Formula & System & Functional & Remark & Base-10 logarithm of the per-site reverse rate constant in s⁻¹ at 300 °C and unit coverages \\
\hline
elementary step SiCl₂* + * → SiCl* + Cl* on Mo(321) & - & harmonic transition-state theory on rev-vdW-DF2 & this method missed its lab check on barriers; no saddle, as the path falls straight to the products; a reactant or product has no intact minimum; further bonds break past the saddle & 2.6 \\
reaction Ru(EtCp)(dmpd)* → Ru(cyclo[C(CHCH3)CHCHCHCH])(dmpd)* + H* on Ru(10-11) & dmpd: 2,4-dimethylpentadienyl & harmonic transition-state theory on rev-vdW-DF2 & this method missed its lab check on barriers; close to its periodic image, so may depend on the cell's size & -16.7 \\